Q: What does r²SCAN+rVV10 give for amorphous Hf68La32 oxynitride with 27% N (remark: a learned potential made the glass)?
A: The ρ is 8.355 g/cm³, the Young's modulus (Y) is 117 GPa, the ⟨CN_cation⟩ is 6.08, the average distance between bonded atoms is 2.250 angstrom and the formation energy per atom (E_form) is -3.15 eV per atom.

Task: estimate the r²SCAN+rVV10 result for amorphous silicon aluminum oxynitride (Al/(Si+Al) = 0.16, N/(N+O) = 0.19) (remark: a learned potential made the glass).
Answer: ρ 2.477 g/cm³, Young's modulus (Y) 97.3 GPa, ⟨CN_cation⟩ 4.01, average distance between bonded atoms 1.677 angstrom and formation energy per atom (E_form) -2.54 eV per atom

Task: estimate the r²SCAN+rVV10 result for amorphous aluminum hafnium oxynitride (Hf/(Al+Hf) = 0.5, N/(N+O) = 0.2) (remark: a learned potential made the glass).
Answer: ρ 6.874 g/cm³, Young's modulus (Y) 156 GPa, ⟨CN_cation⟩ 5.25, average distance between bonded atoms 1.992 angstrom and formation energy per atom (E_form) -3.04 eV per atom

Q: What does r²SCAN+rVV10 give for amorphous Ge₀.₁₄As₀.₂₃Sb₀.₂₃S₀.₄ (remark: a learned potential made the glass)?
A: The ρ is 4.159 g/cm³, the Young's modulus (Y) is 22.9 GPa, the average CN is 2.78, the average distance between bonded atoms is 2.467 angstrom and the formation energy per atom (E_form) is -0.0967 eV per atom.

Q: What does r²SCAN+rVV10 give for amorphous Si₀.₀₆Te₀.₂₁Se₀.₇₃ (remark: a learned potential made the glass)?
A: The ρ is 4.432 g/cm³, the Young's modulus (Y) is 12.9 GPa, the average CN is 2.18, the average distance between bonded atoms is 2.451 angstrom and the formation energy per atom (E_form) is 0.0140 eV per atom.

Q: What does r²SCAN+rVV10 give for amorphous Si51Al37P12 oxide (remark: a learned potential made the glass)?
A: The ρ is 2.429 g/cm³, the Young's modulus (Y) is 73.5 GPa, the ⟨CN_cation⟩ is 4.08, the average distance between bonded atoms is 1.666 angstrom and the formation energy per atom (E_form) is -2.94 eV per atom.

Q: What does r²SCAN+rVV10 give for amorphous Si₀.₃₄Te₀.₅₃Se₀.₁₃ (remark: a learned potential made the glass)?
A: The ρ is 4.125 g/cm³, the Young's modulus (Y) is 14.9 GPa, the average CN is 2.70, the average distance between bonded atoms is 2.492 angstrom and the formation energy per atom (E_form) is -0.0546 eV per atom.

Q: What does r²SCAN+rVV10 give for amorphous Ge₀.₃Se₀.₂₉S₀.₄₁ (remark: a learned potential made the glass)?
A: The ρ is 3.244 g/cm³, the Young's modulus (Y) is 13.5 GPa, the average CN is 2.60, the average distance between bonded atoms is 2.287 angstrom and the formation energy per atom (E_form) is -0.226 eV per atom.